gallium nitride (GaN), pair made of a Sc-on-Ga substitution and a Fe-on-Ga substitution, charge +1, spin 2, about C1 symmetry, nucleus: Sc with 4 N at 2.04 to 2.13 Å, part of the defect, 3.2 Å from the atom with the most spin by HSE06 (remark: not checked against measurements) => nuclear quadrupole coupling constant of ⁴⁵Sc -7.86 MHz, EFG asymmetry (V_xx − V_yy)/V_zz 0.60
AlN(0001), with three F for every four top Al atoms, C atom (bonded to 3 H and Al, and to Al of the surface) of intact adsorbed AlMe2Cl, coverage 1.00 per nm² by r²SCAN ΔSCF on r²SCAN+rVV10 geometries (remark: its lab check passed, but had no case like this; the slab has an unscreened polarization field; the slab's own field lowers the top's lines by roughly 0.55 eV against the substrate's; at best metastable, as a reacted form is lower; a bond of the surface opens) => BE(C 1s) relative to E_vac of the surface prior to adsorption (single-line experimental calibration) 290.25 eV
Ta(CH3)3Cl2(ads) → Ta(CH3)3Cl(ads) + Cl(ads) on TaSi2(10-12) (Si termination, H precoverage 13.8 nm⁻²), surface cell area 1.53 nm² by harmonic transition-state theory on rev-vdW-DF2 (remark: this method missed its lab check on clean surfaces' barriers; the surface itself rearranges; may be too fast, as any rise to the separated fragments isn't counted) => log10(k_f/s⁻¹) at 200 °C 1.6, log10(k_f/s⁻¹) at 300 °C 3.4, log10(k_f/s⁻¹) at 400 °C 4.7, base-10 logarithm of the reaction probability per incident gas molecule at 300 °C, if not blocked by the layer -9.4
zinc oxide (ZnO), Au-on-Zn substitution, off-centre Au configuration, q = +1, n_def = 1 × 10^20 cm^-3, phonon–electron scattering omitted by HSE06 (partly with r²SCAN force constants) + T-matrix and Boltzmann transport (remark: the same calculation in r2SCAN missed its lab check on dopants that give free carriers; the defect's scattering is probably a little low) => in-plane (⊥ c) lattice thermal conductivity at room temperature 27.0 W/m·K, κ_L ∥ c at room temperature 29.9 W/m·K
W monomer on Ta(110) with a quarter of the first-layer atoms replaced by Pb by r²SCAN+rVV10 (remark: this method missed its lab check on metal adatoms; the adatom is metastable, as it's lower once it enters or rearranges the surface; the added element's arrangement is assumed) => ΔE_ads from the free atom (negative = exothermic) -5.451 eV
low-density amorphous SiO2, reaction Si-O + NH3 → Si-NH2 + H-O of one molecule with one Si-O bond, single 1.63 Å bond picked for low TS energy, attacked Si 4-fold coordinated by O, leaving O 2-fold coordinated by Si, bond angle at that O 125° by PBE0-D3(BJ) on r²SCAN+rVV10 geometries (remark: the same calculation in r2SCAN+rVV10 missed its lab check on reaction energies; the glass is a bond-switching model) => E(product) − E(empty glass) − E(free molecule) 0.21 eV
unsupported 6-cation-layer (010) slab cleaved from ferroelectric o-ZrO2 (Pca21), 2×1 surface cell, polar axis c, bare, 2 La on the Zr sublattice and 1 O vacancy per 54 Å² cell, defects in the middle layers by r²SCAN+rVV10 (remark: not checked against measurements; the doped film is only metastable; the k-mesh can miss a band edge) => surface ionization potential on the side where the vacuum level lies higher 8.00 eV, ionisation energy on the lower-vacuum-level side 7.35 eV, electron affinity of the surface with the higher vacuum level 4.76 eV, electron affinity (EA) on the lower-vacuum-level side 4.12 eV, computed bandgap (counting any surface states) 3.24 eV
gaseous GaMeCl, name: chloro(methyl)gallium by binary-encounter-Bethe (BEB) theory on G0W0 levels//ωB97X-D3(BJ) (remark: not checked against measurements) => electron-impact ionization rate constant (Maxwellian EEDF, T_e = 2 eV) 3.8e-16 m³/s, electron-impact ionization rate constant (Maxwellian EEDF, T_e = 3 eV) 2.7e-15 m³/s, electron-impact ionization rate constant (Maxwellian EEDF, T_e = 5 eV) 1.6e-14 m³/s, electron-impact ionization rate constant (Maxwellian EEDF, T_e = 10 eV) 7.7e-14 m³/s
Si0.5Ge0.5(100)-(2×1), with one F on each dimer atom, etch step F(g) → F (on its neighbour Si), with the surface's Si-Si parted (the first reaction of F• near the Ge-Si back bond of (*Ge)(*Si)(*SiF)GeF), near the site: one Si atom starts bonded to Si at 2.34, Si at 2.37, Si at 2.37, Ge at 2.40 Å, 1.22 nm² cell by RPBE//r²SCAN+rVV10 (remark: r2SCAN+rVV10 missed its lab check on barriers; a barrierless path may exist; a lower path may exist; another bond may react more easily; one random arrangement of the alloy; semilocal DFT tends to lower or remove radicals' barriers; the etchant has already bound at the start; the saddle covers only part of the step; the saddle may be that of another motion) => transition-state energy relative to the final state, E_TS − E_FS 0.39 eV
4H-silicon carbide, pair made of a Ge-on-Si substitution and a B-on-C substitution, 4H polytype, charge 0, spin 1/2, on the hexagonal site of Si and the quasi-cubic site of C, about C1 symmetry, nucleus: Ge with 3 C at 1.94 to 1.99 Å and 1 B at 2.01 Å, part of the defect, 2.01 Å from the atom with the most spin by PBEsol on HSE06 geometries => ⁷³Ge quadrupolar coupling constant -23.8 MHz, Voronoi atomic spin population ρ 0.050 electrons
the aqueous oxidation of the Si-Si bond of SiH3-SiH3 (a cluster model of silicon) by H2O2, no further explicit waters, etchant at 1 mol/L, one-step oxidation by LC-ωPBE-D3(BJ)/SMD//B3LYP-D4 (remark: this method missed its lab check) => ΔG(separated reactants → reactant complex) at 25 °C 22.9 kJ/mol, Gibbs free energy of activation from the separated reactants, 2 × Si–O formed, Si–Si and O–O broken, T = 25 °C 175.0 kJ/mol, G(product complex) − G(separated reactants) at 25 °C -477.5 kJ/mol
hexafluoroacetylacetone (enol) adsorbed on aminated monoclinic HfO2(001), with 3.8 bridging NH2 and 3.8 bridging OH per nm², coverage 0.95 per nm², reacted: split into C5HO2F6 (on Hf) and H (on O), 1 O-H bond opened by HSE06-D3//r²SCAN+rVV10 (remark: not checked against measurements; the surface is metastable, as it has a lower form; other products may be lower) => reactive chemisorption energy, gas-phase reference (negative = exothermic) -1.48 eV
V_O near the a-SiO2/β-Ga2O3(-201) interface, distance to interface 2 = 5.8 Å, in a-SiO2, Si coordination number 2 by HSE06 (remark: one site in one model; not converged with the cell's size; this method missed its lab check) => (+2/0) charge transition level above the VBM of β-Ga2O3 2.67 eV, transition level below conduction band of β-Ga2O3 (+2/0) 1.52 eV, defect level (+2/0) above E_V of a-SiO2 3.21 eV, depth of the (+2/0) defect level below the conduction band edge of amorphous SiO2 4.26 eV
amorphous indium-gallium oxide (2:1 In:Ga), In atom (bonded to 6 O; 3.16 Å from the defect) at an O vacancy holding one H (charge +1; as H on metal; the missing O was bonded to 2 In and 1 Ga; nearest metals Ga at 1.9 Å, In at 2.3 Å, In at 2.6 Å, In at 3.2 Å and In at 3.4 Å) by r2SCAN (remark: not checked against measurements; a learned potential made the glass; without the cell's charged background, about 0.2 eV higher per unit of positive charge; with the core hole its sign may differ) => ΔE_B(In 1s, initial state) with respect to the pristine-film In average 0.49 eV, initial-state chemical shift of the In 1s XPS binding energy from the same atom's defect-free value 0.05 eV
bare Pd(111), ordered monolayer of the thiol C8H18S (R-SH → RS* + ½ H2, R = octyl) by optB88-vdW on rev-vdW-DF2 geometries (remark: not checked against measurements; r2SCAN+rVV10's magnetism here may be an artefact; a small difference, which magnifies errors) => differential reaction energy per molecule from 3.81 to 4.36 molecules/nm² (negative = favorable) -1.7 eV, differential reaction energy per molecule from 4.36 to 5.09 molecules/nm² (negative = favorable) -1.3 eV
B interstitial at the coincidence-lattice interface between Al3Sc(111) and N-terminated TiN(111), 1 solute per 0.87 nm², 1:4 surface unit cell match, twist angle 0°, TiN strain -3.4% and -3.4% by r2SCAN (remark: not checked against measurements; an idealized interface, with no sites tried inside the TiN) => E_seg at the most stable site, relative to a bulk Al3Sc interstitial site (negative = bound) -0.04 eV